{"compound": "rearranged form of bare monoclinic HfO2(001)", "system": "recoil ejection of O from the surface, kick along the outward normal to the O atom, which has 2 O-Hf bonds to the surface and is outermost, 1.06 nm² cell at 0 K", "method": "r2SCAN meta-GGA", "remark": "on a coarse k-mesh that may miss the band edges", "computed slab Eg before the momentum kick [eV]": 4.29}
{"compound": "adsorbate-free AlN(10-10)", "system": "recoil ejection of N from the surface, kick along the outward normal to the N atom, which has 3 N-Al bonds to the surface and is outermost, 0.93 nm² cell at 0 K", "method": "r2SCAN meta-GGA", "remark": "on a coarse k-mesh that may miss the band edges", "computed slab Eg before the momentum kick [eV]": 3.16}
{"compound": "dimerized Si(100) (2×1) carrying 1.7 F atoms/nm² on former Cl sites of an adlayer of one Cl per dimer atom", "system": "recoil ejection of F from the surface, kick along the outward normal to the F atom, which has 1 F-Si bond to the surface and lies 0.44 Å below the highest atom, 1.18 nm² cell at 0 K", "method": "r2SCAN meta-GGA", "remark": "on a coarse k-mesh that may miss the band edges", "computed slab Eg before the momentum kick [eV]": 1.52}
{"compound": "carborundum(01-12) surface", "space_group": "P63mc", "system": "4H polytype, 16.5 Å slab, relaxed in the 1×1 cell, a cut that shares one atomic plane's atoms between the two sides, with C outermost on both sides", "method": "r2SCAN meta-GGA", "remark": "may depend on the slab's thickness; on a k-mesh that may miss the band edges", "computed energy gap of the slab with surface states taken into account [eV]": 0.37}
{"compound": "Si0.5Ge0.5(100)-(2×1), with one H on each dimer atom, then modified (H replaced by F: 3.3 per nm²)", "system": "recoil ejection of SiF from the surface, kick along the outward normal to the group SiF as a whole, which has 3 Si-Ge bonds to the surface and whose Si lies 1.52 Å below the highest atom, 1.22 nm² cell at 0 K", "method": "r2SCAN meta-GGA", "remark": "on a coarse k-mesh that may miss the band edges", "computed slab Eg before the momentum kick [eV]": 1.51}
{"compound": "bare (100) face of Ge with tilted dimers in p(2×2) periodicity", "system": "recoil ejection of Ge from the surface, kick along the outward normal to the Ge atom, which has 3 Ge-Ge bonds to the surface and is outermost, 1.28 nm² cell at 0 K", "method": "r2SCAN meta-GGA", "remark": "on a coarse k-mesh that may miss the band edges", "computed slab Eg before the momentum kick [eV]": 0.43}
{"compound": "β-Si3N4(0001) covered with NH2 (6.0 nm⁻²) and NH (6.0 nm⁻²)", "system": "recoil ejection of NH2 from the surface, kick along the outward normal to the group NH2 as a whole, which has 1 N-Si bond to the surface and whose N lies 0.86 Å below the highest atom, 1.50 nm² cell at 0 K", "method": "r2SCAN meta-GGA", "remark": "on a coarse k-mesh that may miss the band edges", "computed slab Eg before the momentum kick [eV]": 4.03}
{"compound": "GaAs", "space_group": "F-43m", "system": "cleavage through a sheet of interstitial H in the (110) plane, 8.8 H per nm² or 2 per primitive cell of the plane, neutral cell, cut between atomic planes 2.00 Å apart, with Ga and As outermost on both sides, with H on the relaxed surface after cleaving", "method": "r2SCAN meta-GGA", "remark": "on a k-mesh that may miss the band edges", "computed energy gap of the slab with surface states taken into account [eV]": 1.22}
{"compound": "lead monotelluride(100) surface", "space_group": "Fm-3m", "system": "16.3 Å slab, relaxed in the 1×1 cell, cut between atomic planes 3.27 Å apart, with Pb and Te outermost on both sides", "method": "r2SCAN meta-GGA", "remark": "on a k-mesh that may miss the band edges", "computed energy gap of the slab with surface states taken into account [eV]": 1.17}